DFT results

compound	system	functional	Bader charge of the La atom [e]	total Bader charge of the ligands [e]	outward displacement of the La atom [Å]	length of the La atom's shortest bond to the surface [Å]	number of the La atom's remaining bonds to the surface
(10-10) LaCl3	top La atom (originally bonded to 8 Cl) carrying 2 CH3 (the surface has 2 Cl fewer), 1.96 nm² surface cell	r2SCAN+rVV10	2.10	-1.23	-0.05	2.90	6